Calculated properties

Within r²SCAN+rVV10, the removal of one surface atom as H2O(g) on fluorinated anatase TiO2(101), with 5.2 terminal F and 5.2 bridging F per nm², after adsorbing 3.4 HF per nm² (1.16 nm² surface cell) (remark: not checked against measurements; a rebuilt layer, which a real surface needn't reach; an upper bound) is found to have a removal energy (at the easiest site found, with any ligands taken from the surface) of 1.29 eV. Within r²SCAN+rVV10, the reaction Al-N + NH3 → Al-NH2 + H-N of one molecule with one Al-N bond in a-Al3O3N (at a 1.91 Å scissile bond chosen as representative, where the attacked aluminum has 1 O and 3 N ligands and the leaving nitrogen binds 4 Al, its other bonds at 87°, 113° and 114° to this one) (remark: a learned potential made the glass; other bonds change too) is found to have a zero-point correction to the energy of the molecule beside the bond before it reacts (relative to the free gas and the empty glass) of 0.16 eV. the reaction Al(EtCp)I2* → AlI2* + (EtCp)* on Al-terminated Ni2Al3(10-11) was studied in optB88-vdW//rev-vdW-DF2 (remark: the same calculation in rev-vdW-DF2 missed its lab check; an adsorbate's ring lies on the surface, and has nearly left its metal), where its activation barrier from the adsorbed reactant equals 0.62 eV. Within DFT (PBEsol), the band of the symmetric Al-C stretch of CH2 bonded to Al and C (mixed with the Hf-O stretch of OH bonded to Al and Hf; one mode per cell) at the reacting site after the step O-H* + AlEt3 → O-AlEt2* + C2H6 on HfO2(-111) (monoclinic, hydroxylated, terminal OH 2.3/nm², bridging OH 2.3/nm²) (cell area 1.3 nm²) (remark: such values missed their lab check in r2SCAN+rVV10; the product may have lower forms) is found to have a harmonic wavenumber of 523 cm-1. Within DD-r²SCAN, an Au_Si center in 3C-silicon carbide in F-43m (M_tot = 2 μ_B at q = +1, M_tot = 3 μ_B at q = 0) (remark: such values missed their lab check) is found to have a relaxation energy (charge +1, from the geometry of charge 0) of 0.22 eV, a Huang Rhys factor (charge +1, from the geometry of charge 0) of 2.9, an effective phonon energy (charge +1, along the +1/0 configuration coordinate) of 60 meV, a relaxation energy (charge 0, from the geometry of charge +1) of 0.23 eV, a Huang Rhys factor (charge 0, from the geometry of charge +1) of 3.0 and an effective phonon energy (charge 0, along the +1/0 configuration coordinate) of 64 meV. Within HSE06 + transition-state theory with a kT/h prefactor, a Si3≡Si• dangling bond near the SiO2/Si(001) interface, model 3 (0.8 Å into the Si from interface 2, total charge 0, reaction: Si• + NH3 → Si-NH2 + H) (remark: one path at one site in one model; the bonds that change differ from those named; the released atom ends up bonded, not free; the products have a lower arrangement; not checked against measurements) is found to have a log10 of the zero-point-corrected reverse rate per second (at 125 °C) of 4.9 and a log10 of the zero-point-corrected reverse rate per second (at 400 °C) of 8.4. An In atom (neighbours O at 2.09, 2.15, 2.21, 2.22, 2.24 and 2.63 Å; nearest metal Zn at 3.13 Å; 5.18 Å from the defect) at an O vacancy holding one H (charge 0; as H on metal; the missing O was bonded to 1 In, 1 Ga and 2 Zn; nearest metals Ga at 1.6 Å, In at 2.0 Å, Zn at 2.6 Å, Zn at 2.7 Å and Zn at 2.7 Å) in non-crystalline In–Ga–Zn oxide with [In]:[Ga]:[Zn] = 5:1:6 was studied in HSE06 on r²SCAN geometries (remark: not checked against measurements; a learned potential made the glass; it may ionize in a larger cell; this method's Ga and In couplings were 30 to 70% too small in two measured radicals; the isotropic part lacks core polarization; this form is never the stable one in HSE06), where its isotropic ¹¹⁵In hyperfine coupling equals 135 MHz, its principal ¹¹⁵In hyperfine value (smallest in size) equals 132 MHz, its principal ¹¹⁵In hyperfine value (middle in size) equals 132 MHz and its principal ¹¹⁵In hyperfine value (largest in size) equals 141 MHz. Within r2SCAN meta-GGA, Hf on Si's site near the interface of monoclinic HfO2(001) on amorphous SiO2 (1.6 Å into the amorphous SiO2 from interface 2, at a site bonded to 4 O, Fermi level at the VBM of monoclinic HfO2, against hcp Hf and Si) (remark: one site in one model; includes a wider rearrangement of the stack; not checked against measurements) is found to have a formation energy (charge -1) of 4.65 eV. Within RPBE on r²SCAN geometries, one impact of a neutral 25 eV Ar atom on α-cristobalite SiO2(101) with 4.9 single silanols per nm² (incident along the normal, on a line that passes 0.60 Å from H 0.1 Å above the top and 1.31 Å from O 0.3 Å below the top, slab at 0 K, at the moment of the greatest force on the projectile) (remark: not checked against measurements; one trajectory, not a mean) is found to have a potential energy (relative to the slab at rest and the projectile far away) of 5.71 eV. Cd-substituted 3C-SiC (F-43m, 1.56% of the Si sublattice, dopant concentration 7.6×10²⁰ cm⁻³) (neutral dopants in a periodic supercell, undoped r2SCAN lattice parameters, without SOC) was studied in LAK on r²SCAN geometries (remark: not checked against measurements; one dopant per cell can't show mixed charge states), where its number of free carriers per dopant in the host's bands equals 0.00. A W atom (bonded to 6 C) of intact adsorbed W(CO)6 on hydroxyl-covered monoclinic ZrO2(-111) with a bridging OH density of 4.5 × 10¹⁴ cm⁻² (coverage 0.75 × 10¹⁴ cm⁻²) was studied in r²SCAN+rVV10, where its shortest bond length W-C equals 2.02 Å, its longest bond length W-C equals 2.06 Å and its height above the adsorbate-free surface's top heavy atom equals 3.4 Å. the short-circuited Ru(0001)/Pca2_1-ZrO2(111)/Ru(0001) heterostructure (6 cation planes thick, hcp Ru strained to fit the film, abrupt single-domain model, polarization counted from cubic fluorite, with 1/2 O removed and 1/2 F added for each outermost cation at its top interface, polarized away from the top interface) was studied in LDA on r²SCAN+rVV10 geometries (remark: not checked against measurements), where its shift of the top interface's electron barrier from the stoichiometric interface's equals -0.21 eV. Within r²SCAN with HSE06 band edges, Ba on Zn's site in zinc-blende ZnSe in F-43m is found to have a highest stable charge of 1 e and a lowest stable charge of 0.00 e. Within r²SCAN+rVV10, the reaction H(surface) + HCl(g) → Cl(surface) + H2(g) on Ge(100)(2×1)-H (one H atop each dimer atom) with 1.6 Cl per nm² substituted for H (1.28 nm² surface cell) (remark: this method missed its lab check on metals) is found to have a mean reaction energy (from zero up to this coverage) of -0.70 eV and a mean reaction energy (from 0.8 per nm² up to this coverage) of -0.70 eV. SiH2I2 adsorbed on Si-terminated C54-TiSi2(111) precovered with 15.4 F per nm² (1.36 nm² cell) was studied in optB88-vdW//rev-vdW-DF2 (remark: the same calculation in rev-vdW-DF2 missed its lab check on clean surfaces; the surface itself rearranges; the layer rearranges into a lower form than its reference; the layer has a lower arrangement that the search missed; may include a further rebuilding of the surface), where its adsorption energy (negative if bound) equals -0.64 eV. A surface Cu atom (bonded to H and 8 Cu, and to Si of the adsorbate; 0.1 Å above the adsorbate-free surface's top heavy atom; one of 2 alike) beside intact adsorbed SiH4 on bare Cu(100) (coverage 0.99 per nm²) was studied in r²SCAN on r²SCAN+rVV10 geometries (remark: at best metastable, as a reacted form is lower), where its Bader charge of Cu (ground state) equals 0.01 e and its Bader charge of Cu (with the core hole, counting its charge) equals 0.50 e. Within DD-PBE0 on HSE06 geometries, Co on La's site in hexagonal La2O3 in P-3m1 (charge 0, spin 2, about Cs symmetry, nucleus: La with 7 O at 2.37 to 2.83 Å, 3.95 Å from the atom with the most spin, mean of 2 alike) is found to have a net spin on the atom (in its Voronoi cell) of 0.004 electrons. Within HSE06 on r²SCAN geometries, an O atom (bonded to 1 In and 3 Zn; to 4 Zn without the defect; 2.73 Å from the defect) at an O vacancy (charge +2; the missing O was bonded to 3 In and 1 Zn; nearest metals In at 2.2 Å, Zn at 2.2 Å, In at 2.5 Å, In at 2.5 Å and Zn at 3.2 Å) in amorphous In-Zn mixed oxide with a molar In-to-Zn ratio of 1:2 (remark: such values missed their lab check; a learned potential made the glass; includes a lasting rearrangement of the glass) is found to have a quadrupole coupling C_Q of ¹⁷O of 2.84 MHz. An ordered monolayer of the thiol C11H22S (R-SH → RS* + ½ H2, R = undec-10-enyl) on clean NiAl(110) surface was studied in BEEF-vdW on rev-vdW-DF2 geometries (remark: not checked against measurements; a small difference, which magnifies errors), where its reaction energy per added molecule (on going from 3.46 to 4.33 per nm², negative if favourable) equals -1.0 eV. Within RPBE//r²SCAN+rVV10, the reaction H2 → H* + H* (dissociative adsorption) on bare Ni(111) surface (0.83 nm² surface cell) (remark: not checked against measurements) is found to have an adsorption energy before reaction (negative if bound) of 0.03 eV and a reaction energy (from the separated reactants to the product) of -0.74 eV. Within r²SCAN+rVV10//rev-vdW-DF2, AlCl3(ad) → AlCl2(ad) + Cl(ad) on Al/Ir-terminated IrAl(110) precovered with PF3 at 2.9 × 10¹⁴ cm⁻² (surface cell area 1.02 nm²) (remark: the same calculation in rev-vdW-DF2 missed its lab check on clean surfaces' barriers) is found to have an activation barrier from the adsorbed reactant of 0.37 eV and an energy of the transition state relative to the gas-phase reactant of -2.03 eV. A Mo_Al center in alpha-alumina (charge 0, spin 3/2, about C3 symmetry, nucleus: Al with 6 O at 1.85 to 2.00 Å, 3.53 Å from the atom with the most spin, mean of 3 alike) was studied in DD-PBE0 on HSE06 geometries (remark: the isotropic part lacks core polarization), where its isotropic ²⁷Al hyperfine coupling a equals 5.00 MHz and its axial ²⁷Al hyperfine coupling b (A∥ = a + 2b) equals 0.70 MHz. a metal-ferroelectric-metal stack of (001)-oriented P4mm PbZr0.5Ti0.5O3 and Ir(001) electrodes at zero bias (16 cation planes thick, ending in (Zr,Ti)O2 below and PbO above, ordered alloy, fcc Ir strained to fit the film, abrupt single-domain model, polarized toward the top interface, planes counted from the interface that the polarization points away from) was studied in r²SCAN+rVV10 (remark: not checked against measurements), where its mean cation Bader charge in cation plane 13 equals 2.45 e, its mean cation Bader charge in cation plane 14 equals 1.40 e, its mean cation Bader charge in cation plane 15 equals 2.46 e and its mean cation Bader charge in cation plane 16 equals 1.06 e. Within r²SCAN with semicore states, a Zn atom (bonded to 4 O at 1.91 to 2.10 Å) in amorphous In-Ga-Zn oxide (In:Ga:Zn = 1:2:1) (defect-free, quenched sample 6) (remark: such values missed their lab check; a learned potential made the glass) is found to have a quadrupole coupling C_Q of ⁶⁷Zn of 23.9 MHz.